- MoF on C-precovered Mo(110) (10.7 C/nm²), lateral cell area: 1.12 nm²: rev-vdW-DF2 (remark: the surface itself rearranges; the layer rearranges into a lower form than its reference; the layer has a lower arrangement that the search missed; may include a further rebuilding of the surface) Bader charge on the adsorbate (net) 0.68 e, ΔΦ_ads 0.11 eV, maximum harmonic vibrational wavenumber of the adsorbate 635 1/cm
- Al(N(CH3)3) adsorbed on Ru(0001): rev-vdW-DF2 Bader charge on the adsorbate (net) 1.56 e, change in work function due to adsorption of one adsorbate per 1.02 nm² -2.22 eV, maximum harmonic vibrational wavenumber of the adsorbate 3038 1/cm
- adsorbed CH2N on Rh(111): rev-vdW-DF2 Bader charge on the adsorbate (net) -0.44 e, change in work function due to adsorption of one adsorbate per 1.01 nm² -0.42 eV, maximum harmonic vibrational wavenumber of the adsorbate 3079 1/cm
- tricarbonyl(1,3-cyclohexadiene)ruthenium adsorbed on Si(100)-(2×1), with one Cl on each dimer atom, molecular adsorption, coverage 0.85 nm⁻²: r²SCAN+rVV10 Bader charge on the adsorbate (net, positive for electron loss) 0.01 e, ΔE_vac on adsorption 0.00 eV